Computed values

ordered AlP0.5As0.5 [R3m]
functional: SevenNet-0+D3(BJ) (machine-learned potential)
remark: without LO-TO splitting
highest phonon wavenumber at q = 0 (without LO–TO splitting): 407 cm-1